Simulation summary

When the reaction MoCp(CO)2(NO)* → MoCp(CO)2* + NO* on Mo(110) precovered with 11.4 O per nm² (1.75 nm² cell) is calculated with harmonic transition-state theory on rev-vdW-DF2 (remark: this method missed its lab check on clean surfaces' barriers; the layer has a lower arrangement that the search missed; the layer rearranges into a higher form than its reference, and a lower one may exist; may be too fast, as any rise to the separated fragments isn't counted), the log10 γ (reaction probability per gas-phase collision with the surface, no blocking by the layer, 300 °C) is 0.0.

We ran harmonic transition-state theory on RPBE//rev-vdW-DF2 on the reaction HCOOH* → HCO* + OH* on Ru(0001) precovered with 1.3 (Cp) per nm² (1.59 nm² cell) (remark: any barrier to entering the layer is left out) and found that its log10 γ (reaction probability per gas-phase collision with the surface, no blocking by the layer, 300 °C) is -8.4.